Computed values

Within rev-vdW-DF2//r2SCAN+rVV10, the reaction O-H* + ZnEt2 → O-ZnEt* + C2H6 (first ligand exchange) on hydroxylated (110) face of rutile SnO2 with 4.7 terminal OH and 4.7 bridging OH per nm² (surface supercell of 1.29 nm²) (remark: not checked against measurements; charge probably enters the slab's conduction band, so it's sensitive to the k-mesh and method; sensitive to the slab's thickness; the path was followed in a higher electronic state; the surface has already gained unpaired spins) is found to have an adsorption energy prior to reaction, negative for binding of -1.03 eV.